{"compound": "TaC (tantalum carbide)", "space_group": "P63/mmc", "system": "starting from the NiAs-type structure", "method": "WC", "DOS near E_F (about ±0.2 eV) [states/eV per atom]": 0.403, "mean magnitude of the group velocity on the Fermi surface [10⁵ m/s]": 4.747}
{"compound": "Sn2Pb7Si (tin lead silicide)", "space_group": "Cm", "method": "LDA", "theoretical band gap [eV]": 0.00}